Computed values

We ran PBEsol on rhombohedral Ga2GeMgO6 (R3) and found that its hole mass (harmonic mean over directions) is 1.726 m_e and its median energy of the optical transitions is 9.840 eV.
When γ-SeO2 (Pmc21) (-3% biaxial strain in the (001) plane) is calculated with rev-vdW-DF2 (remark: doubtful), the hole mass (harmonic mean over directions) is 1.889 m_e.
When NbF5 (P4/n) (at 1.5 GPa) is calculated with rev-vdW-DF2 (remark: doubtful), the hole mass (harmonic mean over directions) is 7.388 m_e.
We ran PBEsol+D3 on monoclinic CaFSe (C2/m) and found that its hole mass (harmonic mean over directions) is 2.284 m_e.
When monoclinic AlNbO4 (applied [100]–[010] shear of +4.5%) is calculated with PBEsol (remark: doubtful), the hole mass (harmonic mean over directions) is 2.842 m_e.
We ran SCAN on cubic CaI6K2Pb (Fm-3m) (remark: doubtful) and found that its hole mass (harmonic mean over directions) is 1.084 m_e.
We ran r²SCAN on monoclinic Pb4SeSn3Te6 (C2/m) and found that its hole mass (harmonic mean over directions) is 0.094 m_e.
We ran LDA on SnP2O6F2 (P-3) (remark: doubtful) and found that its hole mass (harmonic mean over directions) is 3.735 m_e.
When rhombohedral ordered Rb1.5KLi0.5Sb (R-3m) is calculated with r2SCAN+SOC, the hole mass (harmonic mean over directions) is 1.264 m_e.
We ran rVV10 on rhombohedral H12N3OPSi6 (R3m) (remark: doubtful) and found that its hole mass (harmonic mean over directions) is 7.341 m_e.
We ran PBEsol on rhombohedral O8Sb2Sr3 (R-3m) ((0001) biaxial strain, ε = +2%) (remark: doubtful) and found that its hole mass (harmonic mean over directions) is 2.799 m_e.
We ran BEEF-vdW on hexagonal KLuTe2 (P6_3/mmc) and found that its hole mass (harmonic mean over directions) is 0.387 m_e.
When rhombohedral CrCsTe2 (R3m) ((0001) biaxial strain, ε = +1%) is calculated with AK13, the hole mass (harmonic mean over directions) is 1.027 m_e, the largest spin moment on one atom is 3.523 μB, the magnetocrystalline anisotropy (positive for an easy axis) is -0.149 meV/atom, the magnetocrystalline anisotropy per volume (positive for an easy axis) is -0.759 MJ/m³ and the orbital moment of the most magnetic element is 0.020 μB.
When monoclinic As3Cd2I (C2/c) ((010) biaxial strain, ε = -1%) is calculated with r²SCAN, the hole mass (harmonic mean over directions) is 0.515 m_e, the energy relative to the unstrained cell is 1.351 meV/atom and the mean in-plane stress, positive in tension is -0.689 GPa.
When hexagonal Kr (P6_3/mmc) (under an applied pressure of 0.5 GPa) is calculated with rVV10, the hole mass (harmonic mean over directions) is 1.579 m_e.
When orthorhombic Al4GaNP4 (Imm2) (+2% [001] uniaxial strain, lateral dimensions fixed) is calculated with LDA, the hole mass (harmonic mean over directions) is 0.414 m_e.